r²SCAN+rVV10 gives a surface O atom (bonded to 3 Zr, and to Hf of the adsorbate; 0.6 Å below the adsorbate-free surface's top heavy atom) beside the adsorbed product of the step Hf(NEtMe)4 → Hf(NEtMe)3* + NEtMe* on clean monoclinic ZrO2(-111) surface (surface coverage 0.75 nm⁻²) (remark: the product may have lower forms) a shortest bond length O-Zr of 2.27 Å, a longest bond length O-Zr of 2.32 Å and a bond length O-Hf (to the adsorbate) of 2.14 Å.